## Li2TaO3 (Immm, No. 71), (1 0 5) surface plane, Li termination above O
r²SCAN results
surface energy: 0.99 J/m2

## SrPtIn4 (Cmcm, No. 63), (1 0 0) surface plane, SrPtIn4 termination above SrPtIn4
r²SCAN results
surface energy: 0.81 J/m2

## tantala (Pmmn, No. 59), (0 1 0) surface plane, O termination above TaO
r²SCAN results
surface energy: 0.82 J/m2

## platinum diselenide (R-3m, No. 166), (0001) surface plane, Se termination above Pt, Se and Se
r2SCAN+rVV10 results
surface energy: 0.18 J/m2

## NiCu2Zn (P4/mmm), (111) surface, ending in NiCu2Zn over NiCu2Zn
r²SCAN results
surface energy: 1.65 J/m2

## SrPtIn (Pnma, No. 62), (1 0 1) surface plane, SrPt termination above Sr
r²SCAN results
surface energy: 0.69 J/m2

## SrIrO4 (C2/c, No. 15), (0 0 1) surface plane, O termination above O and SrIr
r²SCAN results
surface energy: 0.67 J/m2

## LaYPt2Ga2 (P-3m1, No. 164), (01-12) surface plane, Pt termination above Ga
r²SCAN results
surface energy: 1.07 J/m2

## triclinic rubidium niobate, (0 1 0) surface plane, half a plane of Rb termination above O
r²SCAN results
surface energy: 0.30 J/m2

## Sr2CuF6 (Cmce, No. 64), (1 0 0) surface plane, half a plane of Cu termination above 2 F
r²SCAN results
surface energy: 0.49 J/m2

## Ba2YGaTe5 (Cmc2_1, No. 36), (0 1 0) surface plane, YTe termination above Te
r2SCAN+rVV10 results
surface energy: 0.51 J/m2

## Cu2ZrIn (Fm-3m, No. 225), (1 0 0) surface plane, half a plane of Cu termination above ZrIn
r²SCAN results
surface energy: 1.75 J/m2